rev-vdW-DF2 predicts that RuO$_3$* → RuO$_2$* + O* on Ru(0001) already carrying 15.7 × 10¹⁴ Si adatoms/cm² (supercell area of 1.02 nm²) (remark: this method puts whole depositions too far uphill; the surface itself rearranges; an adsorbed state may be short-lived; the layer is metastable) has a reaction energy relative to isolated adsorbed species, without coadsorbate interactions of -1.02 eV.